First-principles data

Compound  Space group  Case  Theory  Remark  Result  experimental value
Ba3Ti2O7  No. 44  (010) in-plane biaxial strain of -2%  rigid-ion Morse (force field)  -  mean atomic volume 14.0 Å³/atom  -
MgFeSn2O6  R3  -  MS0  -  computed electronic band gap 0.00 eV  -
NbV7C8  No. 156  -  DFT-LDA  -  electronic density of states near the Fermi level (within about 0.4 eV) 0.674 states/eV per atom  -
InGa3S4  No. 160  -  HSE06+D3(BJ)  doubtful: it includes the strain energy of another functional's geometry  formation enthalpy -0.76 eV per atom  -
CsTiSe2  No. 15  (100) in-plane biaxial strain of -3%, no out-of-plane cell relaxation  HSE06 hybrid DFT  -  magnetic moment per atom 0.25 Bohr magnetons per atom  -
CuCoP2O7  No. 5  at 8 GPa  r2SCAN meta-GGA  doubtful: the run may have ended in a false, metastable or unconverged electronic or spin state  maximum local spin moment 2.772 Bohr magnetons  -
K2MgCl2Br2  No. 139  -  r2SCAN meta-GGA  -  formation enthalpy -2.12 eV per atom  -
Sc2MnNi2  Immm  -  BEEF-vdW  not the ground state  electronic density of states near the Fermi level (within about 0.2 eV) 0.935 states/eV per atom; spin polarization near EF -14.64 %; maximum local spin moment 3.324 Bohr magnetons  -
WTa2Co  No. 166  -  r2SCAN meta-GGA  -  mean atomic volume 15.9 Å³/atom  -
MgHfZnCd  No. 8  -  SG4  -  electronic density of states near the Fermi level (within about 0.4 eV) 0.412 states/eV per atom  -
Ti4AlC2Te  No. 187  -  PET-OMAD-S (machine-learned potential)  -  mean atomic volume 14.2 Å³/atom  -
NiS2  No. 164  -  r²SCAN+D3(BJ)  -  D_calc 4.424 g cm⁻³; mean NN distance 2.249 Å; a-axis lattice constant 3.346 Å; cell length c 4.755 Å; average distance from the S site to its 3 nearest neighbors 2.249 Å  NiS2 (Pa-3): density 4.45 g/cm³ (pycnometry)
In2Ga2P3As  No. 6  (001) in-plane biaxial strain of +1.5%  r²SCAN+rVV10  -  mean atomic volume 23.9 Å³/atom  -
Zr2Ir2Zn  No. 127  -  MACE-MPA-0 (machine-learned potential)  -  lowest optical phonon frequency at Γ (imaginary shown as negative) -61.59 cm⁻¹  -
K2PdHg2Cl8  No. 12  (100) in-plane biaxial strain of +3%, no out-of-plane cell relaxation  r2SCAN meta-GGA  -  E_strain 3.260 meV atom⁻¹; mean in-plane stress (negative in compression) 0.776 GPa  -
Ru5Co2Ni5  No. 12  keeping the Fe5Co2Ni5 lattice  r2SCAN meta-GGA  -  magnetic moment per atom 0.42 Bohr magnetons per atom  -